Computed values

With r²SCAN, we obtain for Ba3Pd4Sn2 (C2/m) a plasma frequency of 3.28 eV, a rms Fermi velocity of 4.30 ×10⁵ m/s, a resistivity times mean free path of 21.9 ×10⁻¹⁶ Ω m², a lowest plasma frequency of 1.22 eV, a highest plasma frequency of 4.41 eV and a resistivity times mean free path along best axis of 13.5 ×10⁻¹⁶ Ω m².
Calculations on Co2GeSc (Fm-3m) with r²SCAN yield a formation energy of -0.4 eV per atom.
Calculations on body-centered cubic silver phosphate with HSE yield a theoretical least direct gap of 1.91 eV and a theoretical band gap with spin-orbit coupling of 1.76 eV.
Calculations on Ta (Im-3m) with r²SCAN yield a states at the Fermi level per eV per atom of its element (Ta 5d) of 1.04.
With r²SCAN, we obtain for C3Hf2Mo (P-3m1) a colour CIELAB (L*) of 73, a colour CIELAB (a*) of -2, a colour CIELAB (b*) of 5 and a colour CIELAB (C*) of 5.
With r²SCAN, we obtain for L21 AlCu2Zn a mean Bader basin volume (Cu) of 15.1 Å³, a mean Bader basin volume (Zn) of 12.3 Å³ and a mean Bader basin volume (Al) of 8.0 Å³.
With r2SCAN+U, we obtain for Ba4FeNbO8 (P21/c) a magnetic moment of 0.2 μB per atom.
Calculations on HfTaN (C2/m) with r²SCAN yield a reflectance (450 nm) of 48 %, a reflectance (550 nm) of 51 %, a reflectance (633 nm) of 53 % and a reflectance (650 nm) of 54 %.
Calculations on Ga2NbZn (I-4m2) with r²SCAN yield a reflectance (450 nm) of 47 %, a reflectance (550 nm) of 43 %, a reflectance (633 nm) of 44 % and a reflectance (650 nm) of 44 %.
With r²SCAN, we obtain for TaZn2 (P63/mmc) a bulk modulus of 168 GPa.
Calculations on C4RuSr3 (C2/m) with r²SCAN yield a permittivity at 633 nm (ε1) of 6.5 and a permittivity at 633 nm (ε2) of 14.
Calculations on BiPPd6Sr2 (Pmmn) with r²SCAN yield an electrons per atom (filled shells, P 3p) of 3.7 and a band centre from the Fermi level (filled shells, P 3p) of -4.52 eV.
With r²SCAN, we obtain for Ba3GeO5 (I4/mcm) a field gradient Vzz (Ge) of -2.49 ×10²¹ V/m², a field gradient's asymmetry (Ge) of 0.00, a quadrupole coupling size (Ge) of 11.8 MHz and a highest NQR line (Ge) of 1.97 MHz.
With r²SCAN, we obtain for Al2InN3 (Cc) an elastic constant (C44) of 90.5 GPa, an elastic constant (C55) of 84.3 GPa, an elastic constant (C66) of 118 GPa, an elastic constant (C15) of 45.9 GPa, an elastic constant (C25) of -40.9 GPa and an elastic constant (C35) of 0.3 GPa.
With r2SCAN+rVV10, we obtain for RhTe6Br3 (R-3c) a gap slope with pressure of -60.7 meV/GPa, a theoretical gap slope with log volume of 1.39 eV, a theoretical least direct gap slope with log volume of 0.35 eV and a hydrostatic bulk modulus of 22.9 GPa.
With r²SCAN, we obtain for La2MgCu (P4/mmm) a wavelength (dip in reflectance) of 520 nm and a reflectance (dip in reflectance) of 54 %.